formula; symmetry; case; theory; remark; result; observed
zinc-blende BiIn(110) slab; -; 4.7 Å thin film; PET-OMat-S (machine-learned potential); -; surface energy per unit area 0.22 J/m2; -
TiHfSr2O6; I4/m; -; GGA-PBEsol; -; static dielectric constant κ 57.7; SrHf0.5Ti0.5O3 (alloy): static permittivity 62.8 (epitaxial film, grown at 750 °C)
V2TaNbO8; Immm; -; GGA-PBE; -; "mass density 6.214 g/cm3; nearest-neighbor distance averaged over all atoms 2.001 angstrom; cell parameter a 6.040 angstrom; b lattice parameter 6.620 angstrom; c 6.734 angstrom; mean Nb–neighbor distance (6 nearest neighbors) 2.012 angstrom"; -
ZrSi2(001) slab; Fddd; 8.9 Å thin film; GGA-PBEsol; -; DOS near E_F (about ±0.2 eV) 0.564 states/eV per atom; -
MnCoFe2(110) slab; P4/mmm; 3.9 Å thin film; GGA-PBEsol; -; "DOS at the Fermi level 1.501 states/eV per atom; DOS spin polarization near E_F -20.39 %; maximum local spin moment 2.826 μ_B"; -
GaBAsSb(11-20) slab; R3m; 7.6 Å thin film; HSE06@PBE; -; calculated band-gap energy 1.15 eV; -
NiPtCo; I4mm; -; EAM (force field); -; volume 12.0 Å^3/atom; -
NbWMo2Se8; P3m1; -; GFN1-xTB (tight binding); -; DOS near E_F (about ±0.4 eV) 0.281 states/eV per atom; -
Bi2In2Ni3(001) slab; C2/m; 5.1 Å thin film; SevenNet-0 (machine-learned potential); -; surface energy per unit area 0.22 J/m2; -
Al3GaIn2P6; Cm; v_Al (q = 0) (site 1 of 2), 36-atom host supercell; GGA-PBEsol; doubtful: the moment doesn't fit the electron count, so bands are partly filled on this k-mesh; "net magnetic moment of the simulation cell (spin only) 1.111 μ_B; maximum local spin moment 0.482 μ_B"; -
Al3Ga3N5P; P3m1; -; GGA-PBE; -; DOS near E_F (about ±0.4 eV) 0.060 states/eV per atom; -
GeBi2Se4; R3m; sheet, 1 layer; rVV10; doubtful: it includes the strain energy of another functional's geometry; formation enthalpy -0.25 eV per atom; -
Cu2NiCoMn4Sb4; I-42m; -; GGA-PBEsol; -; "mass density 7.741 g/cm3; nearest-neighbor distance averaged over all atoms 2.521 angstrom; cell parameter a 5.872 angstrom; c 11.84 angstrom; mean Co–neighbor distance (8 nearest neighbors) 2.507 angstrom; mean Ni–neighbor distance (8 nearest neighbors) 2.533 angstrom"; -
AlGaInAs3(010) slab; Imm2; 6.2 Å thin film; GGA-PBEsol; -; calculated band-gap energy 0.28 eV; -
ZnMgK2F6; Fm-3m; -; r²SCAN+D3(BJ); -; "mean electronic dielectric constant ε_∞ 2.131; n_avg (long-wavelength limit, mean over directions) 1.460; optical anisotropy Δn (n_e − n_o) 0.000"; -
TiSb2(101) slab; I4/mcm; 4.3 Å thin film; DFT-LDA; doubtful: it includes the strain energy of another functional's geometry; surface energy per unit area 1.16 J/m2; -
InAl3Sb4; P-43m; v_In (q = 0), 32-atom host supercell; GGA-PBEsol; doubtful; "net magnetic moment of the simulation cell (spin only) 0.053 μ_B; maximum local spin moment 0.002 μ_B"; -
GaInPSb; Pmm2; Sn_Sb, substitution level 1/8; GGA-PBE; -; "cell parameter a 4.176 angstrom; b lattice parameter 4.327 angstrom; c 6.213 angstrom; average bond length at the dopant site (4 nearest neighbors) 2.713 angstrom; per-atom volume change ΔV/V_0 -0.129 %"; -
2H-MoS2; P63/mmc; neutral S vacancy, under +2% of biaxial strain in the (0001) plane, 24-atom cell; non-SCC DFTB+LJ (tight binding); -; "calculated largest eigenvalue gap in the neighborhood of the Fermi level 0.360 eV; calculated highest occupied to lowest unoccupied eigenvalue gap 0.332 eV"; -
CuNaO; I4/mmm; v_Cu (q = 0), 36-atom cell, chemical potentials of the pure elements; GGA-PBEsol; -; ΔE_f 1.34 eV; -
Zr3TaTe8; P2/m; sheet, 2 layers; PBE+D3(BJ); -; "nearest-neighbor distance averaged over all atoms 2.846 angstrom; thickness between the outermost atoms 10.31 angstrom; mean spacing of neighbouring layers 6.567 angstrom"; -
CuLiClBr(11-20) slab; P3m1; 7.8 Å thin film; HSE; -; calculated minimum direct band gap 4.112 eV; -
Al3CuNi; P3m1; -; SevenNet-l3i5 (machine-learned potential); -; formation enthalpy -0.43 eV per atom; -
SnSiO4(010) slab; Cmmm; 15.9 Å thin film; DFT-LDA; -; calculated band-gap energy 1.66 eV; -
GeBi2Sb2Te7; P3m1; As_Te (site 5 of 7), substitution level 1/21; PET-OMat-S (machine-learned potential); doubtful: it includes the strain energy of another functional's geometry; ΔE_sub 0.69 eV; -
AlGaPSb; R3m; -; PBE0@PBE; -; calculated band-gap energy 1.62 eV; -
BaSi(001) slab; Cmcm; 10.2 Å thin film; revPBE+D3(BJ); doubtful: it includes the strain energy of another functional's geometry; surface energy per unit area 0.82 J/m2; -
NaSb; P2_1/c; Na_Sb (q = 0) (site 2 of 2), 32-atom host supercell; r²SCAN; -; "mean outward NN displacement Δr around the defect 0.170 angstrom; largest atomic shift in the host crystal 0.500 angstrom"; -
SnMn3(0001) slab; P6_3/mmc; 6.5 Å thin film; PET-OMat-S (machine-learned potential); -; surface energy per unit area 1.32 J/m2; -
Cs2S3(100) slab; Cmc2_1; 11.7 Å thin film; vdW-DF-C09; -; ionisation energy 3.83 eV; -
GeSb2Te4; R-3m; -; TPSS; -; DOS near E_F (about ±0.4 eV) 0.460 states/eV per atom; -
Al4GaSb5(11-20) slab; R3m; 6.6 Å thin film; GGA-PBE; -; "nearest-neighbor distance averaged over all atoms 2.690 angstrom; slab thickness between the outermost nuclei 4.936 angstrom; minimum nearest-neighbour distance 2.676 angstrom"; -